Simulation summary

formula	space group	system	method	ionisation energy [eV]
(100) LaBaNO surface	Pca2<sub>1</sub>, No. 29	slab thickness = 11.1 Å	r2SCAN meta-GGA	2.03
(11-20) Al<sub>2</sub>Ga<sub>2</sub>BAs<sub>5</sub> surface	R3m, No. 160	slab thickness = 7.8 Å	optB86b-vdW	5.25
(010) Cd<sub>2</sub>PbSeTe<sub>2</sub> surface	Cm, No. 8	slab thickness = 11.3 Å	MGGAC	5.39
(001) CrLaF<sub>6</sub> surface	Fm-3m, No. 225	slab thickness = 8.4 Å	HSE12s	9.38
(001) GdS<sub>2</sub> surface	P2<sub>1</sub>/c, No. 14	slab thickness = 7.8 Å	HSE06 hybrid DFT	6.58
(11-20) HgAsP surface	R3m, No. 160	slab thickness = 10.2 Å	DFT-LDA	4.79
(001) Ca<sub>2</sub>SrTe<sub>3</sub> surface	Immm, No. 71	slab thickness = 20.4 Å	r²SCAN+D3(BJ)	4.57
(010) TiWO<sub>4</sub> surface	P2<sub>1</sub>2<sub>1</sub>2, No. 18	slab thickness = 9.9 Å	HSEsol	5.69
(010) HgCd<sub>4</sub>S<sub>3</sub>Te<sub>2</sub> surface	Cm, No. 8	slab thickness = 6.5 Å	SCAN+rVV10	5.69
Al<sub>3</sub>YO<sub>6</sub>	-	(100) surface slab, with a thickness of about 10 Å, orientation given in the ordered crystal's own axes	HISS	6.62
CdZn2S2Te	P3m1	(11-20) surface, 10.2 Å film	r²SCAN+D3(BJ)	5.58
(11-20) PtIrBaO<sub>6</sub> surface	P312, No. 149	slab thickness = 7.9 Å	r2SCAN meta-GGA	5.96